DFT results

When a neutral oxygen-site vacancy in NiHg2TeO6 in R-3 (40-atom cell, from the pure elements) is calculated with GGA-PBEsol (remark: not the ground state), the defect formation energy is 1.87 eV.
When substitutional ruthenium on the iron site (site 1 of 2) in FeSi2 in Cmce (1 in 8) is calculated with MACE-MPA-0 (machine-learned potential), the energy of substitution is -0.07 eV.
We ran r2SCAN+SOC on neutral antisite silver on the platinum sublattice in GaAgPdPt in P4mm (32-atom cell, from the pure elements) (remark: doubtful: it includes the strain energy of another functional's geometry) and found that its defect formation energy is 0.86 eV.
When Nb substituting for Sn (site 2 of 3) in HfSn3S8 in Pm (1 in 6) is calculated with r2SCAN+rVV10, the calculated ε(lowest unoccupied) − ε(highest occupied) is 0.000 eV.
When neutral antisite hafnium on the titanium sublattice in Ti2HfMgO7 in C2 (33-atom cell, from the pure elements) is calculated with MS-PBEl (remark: doubtful: it includes the strain energy of another functional's geometry), the defect formation energy is -0.63 eV.
When KNa3Ag2SbBi in Pm is calculated with SevenNet-l3i5 (machine-learned potential), the atomic volume is 29.8 Å³/atom.
When substitutional boron on the nitrogen site in InHf2N in R-3m (1 in 7) is calculated with r2SCAN+SOC (remark: doubtful), the energy of substitution is 1.39 eV.
We ran r²SCAN on the (100) surface of tetragonal zircon BiVO4 in I41/amd (3.7 Å film) and found that its conduction band minimum below the vacuum level is 4.04 eV.
When the (110) ZnNiRuSc surface in F-43m (8.6 Å film) is calculated with GGA-PBEsol, the electronic density of states near the Fermi level (within about 0.2 eV) is 0.766 states/eV per atom.
When neutral antisite sulfur on the niobium sublattice in Pt3Nb2S8Se2 in P-3m1 (45-atom cell, from the pure elements) is calculated with rMS-RPBEl (remark: doubtful: it includes the strain energy of another functional's geometry), the defect formation energy is 4.10 eV.
We ran r2SCAN+D3(BJ)-ATM on a neutral interstitial hydrogen atom in ZnCdMgS3 in Cm (36-atom cell) and found that its net spin magnetisation per cell is 1 μB and its maximum atom-resolved spin moment is 0.164 μB.
When the (110) surface of CaNiIn4 in Cmcm (8.5 Å film) is calculated with r²SCAN, the work function is 3.70 eV.